{"compound": "alpha-GeTe", "space_group": "R3m", "system": "-2.4% biaxial strain in the (0001) plane", "method": "PBE", "softest optical mode frequency at q = 0 (negative if unstable) [cm-1]": 110.2}
{"compound": "SiC7", "space_group": "P-43m", "system": "-1% biaxial strain in the (001) plane", "method": "PBE", "softest optical mode frequency at q = 0 (negative if unstable) [cm-1]": 526.4, "relative permittivity εr (electronic contribution, averaged over directions)": 6.483}
{"compound": "rock-salt HfC", "space_group": "Fm-3m", "system": "+1.5% uniaxial strain along [001]", "method": "AM05", "remark": "doubtful: the differences between the cells may be largely numerical noise or rounding", "softest optical mode frequency at q = 0 (negative if unstable) [cm-1]": 410.7}
{"compound": "germanium-III", "method": "PBE", "softest optical mode frequency at q = 0 (negative if unstable) [cm-1]": 49.44}
{"compound": "hcp Fe", "space_group": "P63/mmc", "system": "-3% uniaxial strain along [11-20]", "method": "PBE", "remark": "doubtful", "softest optical mode frequency at q = 0 (negative if unstable) [cm-1]": 234.2}
{"compound": "Fe2PtPd", "space_group": "No. 47", "method": "SevenNet-0 (machine-learned potential)", "softest optical mode frequency at q = 0 (negative if unstable) [cm-1]": 64.12}
{"compound": "Sr2HfTiO6", "space_group": "No. 38", "method": "MACE-MPA-0 (machine-learned potential)", "softest optical mode frequency at q = 0 (negative if unstable) [cm-1]": 69.55}
{"compound": "ordered TiSi0.5Ge0.5", "space_group": "No. 12", "system": "+2% biaxial strain in the (001) plane, other dimensions held", "method": "r²SCAN", "softest optical mode frequency at q = 0 (negative if unstable) [cm-1]": -35.60}